First-principles data

V_O complex with 2 N replacing 2 neighboring O, near the a-Al₂O₃/a-InGaZnO₄ interface, 1.2 Å into the amorphous Al2O3 from interface 1
functional: TASK
remark: one site in one model; one charge is only metastable; the glass itself may hold the carrier; includes a wider rearrangement of the stack; an unsure charge correction; the same calculation in HSE06 missed its lab check
thermodynamic transition level ε(+2/+1) relative to the valence band maximum of amorphous InGaZnO₄: 0.07 eV

Ga vacancy with added H near the interface of amorphous SiO2 on amorphous InGaZnO4 (model 2), 2.4 Å into the amorphous InGaZnO4 from interface 1
functional: HSE06
remark: one site in one model; the glass itself may hold the carrier; the defect moves or rebonds away from this site; includes a wider rearrangement of the stack; this method missed its lab check
thermodynamic transition level ε(0/-2) relative to the valence band maximum of amorphous InGaZnO₄: 1.91 eV